{"compound": "added Zn atom in a-SiN:H (H content 20 at.%)", "system": "E_F at midgap", "method": "PBEsol on r2SCAN geometries", "remark": "not checked against measurements; the glass is a bond-switching model; no lower charge was tried; the guest binds to a flaw of the glass in some cells", "most stable charge state [e]": 0.00}
{"compound": "silicon carbide", "space_group": "P6₃mc", "system": "carbon interstitial at the 30-degree Si-core basal-plane Shockley partial, 4H polytype, Burgers vector 1/3⟨1-100⟩, line along ⟨11-20⟩, glide plane (0001), core structure: glide set, with its core atoms paired along the line, one defect per 12.3 Å of line", "method": "HSE06 on r2SCAN geometries", "remark": "not checked against measurements", "most stable charge state (at the core, Fermi level at mid-gap) [e]": 1, "most stable charge state (in the bulk, Fermi level at mid-gap) [e]": 0.00, "transition level above the bulk valence band (+2/+1, at the core) [eV]": 1.00, "transition level above the bulk valence band (+1/0, at the core) [eV]": 1.60, "transition level above the bulk valence band (0/-1, at the core) [eV]": 2.19, "transition level above the bulk valence band (+2/+1, in the bulk) [eV]": 0.99}
{"compound": "gallium nitride", "space_group": "P6₃mc", "system": "F interstitial at a threading edge dislocation, Burgers vector 1/3⟨11-20⟩, line along [0001], glide plane (1-100), core structure: 5/7 ring, one defect per 10.4 Å of line", "method": "HSE06 on r2SCAN geometries", "remark": "not checked against measurements", "most stable charge state (at the core, Fermi level 51% of the way up the gap) [e]": 1, "most stable charge state (in the bulk, Fermi level 51% of the way up the gap) [e]": -1, "transition level above the bulk valence band (+1/0, at the core) [eV]": 2.38, "transition level above the bulk valence band (0/-2, at the core) [eV]": 2.42, "transition level above the bulk valence band (+3/+2, in the bulk) [eV]": 0.51, "transition level above the bulk valence band (+2/-1, in the bulk) [eV]": 0.94}
{"compound": "additional copper atom in the amorphous HfSiO₄ matrix", "system": "E_F at midgap", "method": "r2SCAN", "remark": "not checked against measurements; a learned potential made the glass", "most stable charge state [e]": 1}
{"compound": "an extra K atom in amorphous Y2O3", "system": "Fermi level at mid-gap", "method": "HSE06 on r2SCAN geometries", "remark": "not checked against measurements; a learned potential made the glass", "most stable charge state [e]": 1}
{"compound": "an extra Cs atom in hydrogenated amorphous silicon nitride (SiN:H) with 20% H", "system": "Fermi level at mid-gap", "method": "r2SCAN+rVV10 on r2SCAN geometries", "remark": "not checked against measurements; the glass is a bond-switching model; the guest binds to a flaw of the glass in some cells", "most stable charge state [e]": 1}
{"compound": "amorphous SiOₓ (x = 1.5) containing one interstitial Mg atom", "system": "E_F at midgap", "method": "r2SCAN+rVV10 on r2SCAN geometries", "remark": "not checked against measurements; the glass is a bond-switching model; no lower charge was tried", "most stable charge state [e]": 0.00}
{"compound": "an extra Li atom in amorphous SiOₓ with x = 1.75", "system": "Fermi level at mid-gap", "method": "r2SCAN", "remark": "not checked against measurements; the glass is a bond-switching model", "most stable charge state [e]": 1}
{"compound": "additional ruthenium atom in the amorphous HfO₂ matrix", "system": "E_F at midgap", "method": "HSE06 on r2SCAN geometries", "remark": "not checked against measurements; a learned potential made the glass", "most stable charge state [e]": 2}
{"compound": "an extra Li atom in amorphous CaMgSi2O6", "system": "Fermi level at mid-gap", "method": "r2SCAN", "remark": "not checked against measurements; a learned potential made the glass", "most stable charge state [e]": 1}
{"compound": "interstitial Sr in organosilicate glass (SiCOH) with a CH3/Si ratio of 2/3", "system": "E_F at midgap", "method": "PBEsol on r2SCAN geometries", "remark": "not checked against measurements; the glass is a bond-switching model", "most stable charge state [e]": 2}
{"compound": "an extra K atom in amorphous silicon oxycarbide with 9% C and no H", "system": "Fermi level at mid-gap", "method": "HSE06 on r2SCAN geometries", "remark": "not checked against measurements; the glass is a bond-switching model", "most stable charge state [e]": 1}
{"compound": "one extra Mg atom in carbon-doped silicon oxide (SiCOH) with a 1:3 methyl-to-Si ratio", "system": "E_F at midgap", "method": "r2SCAN", "remark": "not checked against measurements; the glass is a bond-switching model", "most stable charge state [e]": 2}
{"compound": "additional ruthenium atom in the amorphous Si₃N₄ matrix", "system": "E_F at midgap", "method": "PBEsol on r2SCAN geometries", "remark": "not checked against measurements; a learned potential made the glass; the guest binds to a flaw of the glass in some cells", "most stable charge state [e]": 0.00}
{"compound": "interstitial K impurity in a-Si:H with hydrogen concentration of 10 at.%", "system": "E_F at midgap", "method": "r2SCAN+rVV10 on r2SCAN geometries", "remark": "not checked against measurements; a learned potential made the glass", "most stable charge state [e]": 1}
{"compound": "silicon", "space_group": "Fd3̄m", "system": "oxygen interstitial at the extrinsic Frank partial, Burgers vector 1/3⟨111⟩, line along ⟨110⟩, fault plane (111), core structure: 5/7 ring, with every atom fourfold, one defect per 15.4 Å of line", "method": "HSE06 on r2SCAN geometries", "remark": "not checked against measurements", "most stable charge state (at the core, Fermi level at mid-gap) [e]": 0.00, "most stable charge state (in the bulk, Fermi level at mid-gap) [e]": 0.00}
{"compound": "one extra Cu atom in carbon-doped silicon oxide (SiCOH) with a 1:3 methyl-to-Si ratio", "system": "E_F at midgap", "method": "PBEsol on r2SCAN geometries", "remark": "not checked against measurements; the glass is a bond-switching model", "most stable charge state [e]": 1}
{"compound": "additional potassium atom in the amorphous SrTiO₃ matrix", "system": "E_F at midgap", "method": "HSE06 on r2SCAN geometries", "remark": "not checked against measurements; a learned potential made the glass", "most stable charge state [e]": 1}
{"compound": "GaAs", "space_group": "F-43m", "system": "Fe on Ga's site at the Ga core of the 30° Shockley partial, Burgers vector 1/6⟨112⟩, line along ⟨110⟩, glide plane (111), core structure: glide set, with its core atoms paired along the line, one defect per 16.0 Å of line", "method": "HSE06 on r2SCAN geometries", "remark": "not checked against measurements", "most stable charge state (at the core, Fermi level at mid-gap) [e]": 1, "most stable charge state (in the bulk, Fermi level at mid-gap) [e]": -1, "transition level above the bulk valence band (0/-1, in the bulk) [eV]": 0.36}
{"compound": "one additional Ru atom in an amorphous borosilicate network with four B atoms per 15 Si atoms", "system": "E_F at midgap", "method": "r2SCAN", "remark": "not checked against measurements; the glass is a bond-switching model", "most stable charge state [e]": 1}
{"compound": "additional thallium atom in the amorphous Si₃N₄ matrix", "system": "E_F at midgap", "method": "r2SCAN", "remark": "not checked against measurements; a learned potential made the glass; the guest binds to a flaw of the glass in some cells", "most stable charge state [e]": 1}
{"compound": "an extra Cu atom in amorphous sp²-bonded BN", "system": "Fermi level at mid-gap", "method": "r2SCAN+rVV10 on r2SCAN geometries", "remark": "not checked against measurements; the glass is a bond-switching model; the guest binds to a flaw of the glass in some cells", "most stable charge state [e]": 1}
{"compound": "additional aluminum atom in the amorphous GeO₂ matrix", "system": "E_F at midgap", "method": "r2SCAN", "remark": "not checked against measurements; a learned potential made the glass", "most stable charge state [e]": 1}
{"compound": "additional copper atom in the amorphous In₂O₃ matrix", "system": "E_F at midgap", "method": "r2SCAN+rVV10 on r2SCAN geometries", "remark": "not checked against measurements; a learned potential made the glass", "most stable charge state [e]": 2}
{"compound": "an extra Li atom in amorphous ZrSiO4", "system": "Fermi level at mid-gap", "method": "HSE06 on r2SCAN geometries", "remark": "not checked against measurements; a learned potential made the glass", "most stable charge state [e]": 1}
{"compound": "an extra Ca atom in organosilicate glass (SiCOH) with one methyl group to each Si", "system": "Fermi level at mid-gap", "method": "PBEsol on r2SCAN geometries", "remark": "not checked against measurements; the glass is a bond-switching model", "most stable charge state [e]": 2}
{"compound": "additional sodium atom in the amorphous ZrO₂ matrix", "system": "E_F at midgap", "method": "r2SCAN", "remark": "not checked against measurements; a learned potential made the glass", "most stable charge state [e]": 1}
{"compound": "additional ruthenium atom in the amorphous La₂Si₂O₇ matrix", "system": "E_F at midgap", "method": "r2SCAN+rVV10 on r2SCAN geometries", "remark": "not checked against measurements; a learned potential made the glass", "most stable charge state [e]": 2}
{"compound": "additional cobalt atom in the amorphous SiO₂ matrix", "system": "E_F at midgap", "method": "PBEsol on r2SCAN geometries", "remark": "not checked against measurements; a learned potential made the glass", "most stable charge state [e]": 1}
{"compound": "additional zinc atom in the amorphous Si₃N₄ matrix", "system": "E_F at midgap", "method": "HSE06 on r2SCAN geometries", "remark": "not checked against measurements; a learned potential made the glass; no lower charge was tried; the guest binds to a flaw of the glass in some cells", "most stable charge state [e]": 0.00}
{"compound": "an extra Sc atom in amorphous Al2O3", "system": "Fermi level at mid-gap", "method": "r2SCAN", "remark": "not checked against measurements; a learned potential made the glass", "most stable charge state [e]": 3}
{"compound": "added La atom in a-SiN:H (H content 20 at.%)", "system": "E_F at midgap", "method": "DD-PBE0 on r2SCAN geometries", "remark": "not checked against measurements; the glass is a bond-switching model; the guest binds to a flaw of the glass in some cells", "most stable charge state [e]": 1}